Calculated properties

## Fe2O3 (R-3c)
hybrid DFT (HSE06) results
remark: doubtful
theoretical E_gap: 2.1 eV
experiment: band gap = 2.1 eV (α, corundum type)

## Sc₂ZnHfO₆ (R3)
DD-r2SCANH results
theoretical E_gap: 7.0 eV

## BeAg2TiS4 (I-42m), -2% uniaxial strain along [100]
hybrid DFT (HSE06) results
theoretical E_gap: 2.0 eV

## MgZn₂SSe₂ (P3m1)
PBE0 results
theoretical E_gap: 1.4 eV

## ramsdellite TiO₂
DD-PBE0 results
theoretical E_gap: 4.2 eV
experiment: TiO2 (anatase, I41/amd): band gap = 3.2 eV

## Cd₂Sn₂ZnSe₅ (R3m)
hybrid DFT (HSE06) results
theoretical E_gap: 0.6 eV

## BaN₂ (I4/mmm)
MS-B86bl results
theoretical E_gap: 0.0 eV

## WN₂ (P6̄m2), (101̄0) biaxial strain, ε_∥ = +2.4%, ε_⊥ = 0
N12-SX results
theoretical E_gap: 1.5 eV

## Y2BiSbO8 (Cmmm)
PBE0-1/3 results
theoretical E_gap: 3.3 eV

## Ga₄P₃As (P3m1), -0.5% equibiaxial strain in (112̄0)
hybrid DFT (HSE06) results
theoretical E_gap: 1.8 eV
experiment: GaP0.75As0.25 (alloy, F-43m): band gap = 2.12 eV (300 K, indirect, single-crystal epitaxial film, optical measurement)

## TaAuAl (P63/mmc)
r2SCAN-L results
theoretical E_gap: 0.0 eV

## LaTaNi2Ge2 (P-3m1)
MS0 results
theoretical E_gap: 0.0 eV